Calculated properties

## orthorhombic ordered ZnIn$_{0.5}$Ga$_{0.5}$ (Cmcm)
r2SCAN meta-GGA results
occupation n_3d per Zn atom: 10
occupied Zn 3d band center relative to the Fermi level: -7.69 eV
occupation n_5s per In atom: 1.4
occupied In 5s band center relative to the Fermi level: -4.84 eV
occupation n_5p per In atom: 2.2
occupied In 5p band center relative to the Fermi level: -4.04 eV